Simulation summary

compound, case, functional, shortest bond length from Pb to the ligand's ring N [Å], longest bond length from Pb to the ligand's ring N [Å], shortest bond length from Pb to water [Å], longest bond length from Pb to water [Å]
dication [Pb(C3H4N2)2(H2O)2]²⁺ in water, "distorted seesaw, singlet, ligand bound by 2 ring N, protonated at ring N ×2; ligand, in any protonation state: imidazole", B3LYP-D4/C-PCM with no outer waters, 2.419, 2.427, 2.613, 2.629